We ran RPBE//rev-vdW-DF2 on H2 adsorbed on Mo(110) precovered with 1.7 PhMe per nm² (in-plane cell area 1.75 nm²) (remark: the search may have missed a lower arrangement of the layer; a rough estimate, and no saddle) and found that its E_pen through the adlayer (relative to the gas phase) is 0.31 eV.
When AlCl₃ on Al/Sc-terminated Al₃Sc(111) in the presence of preadsorbed bromine (7.7 × 10¹⁴ atoms/cm²) (in-plane cell area 1.16 nm²) is calculated with optB88-vdW//rev-vdW-DF2 (remark: a rough estimate, and no saddle), the E_pen through the adlayer (relative to the gas phase) is 0.64 eV.